At the transition-state theory on optB88-vdW//r2SCAN+rVV10 level, dicobalt hexacarbonyl tert-butylacetylene adsorbed on a full inhibitor layer of aniline (bound by aniline → C6H6N* + ½ H2; 4.5 per nm²) on bare TiN(100) (1.78 nm² cell, gas at 10 Pa) (remark: not checked against measurements; with estimated vibrations) shows a log10 of the equilibrium fractional coverage by the intact molecule at 250 °C, ignoring reactions of -8.1. At the transition-state theory on optB88-vdW//r2SCAN+rVV10 level, H2O adsorbed on a full inhibitor layer of ethanethiol (bound by EtSH → C2H5S* + ½ H2; 6.1 per nm²) on bare W(110) (1.48 nm² cell, gas at 10 Pa) (remark: r2SCAN+rVV10 missed its lab check on layers' densities and losses) shows a log10 of the equilibrium fractional coverage by the intact molecule at 250 °C, ignoring reactions of -7.7.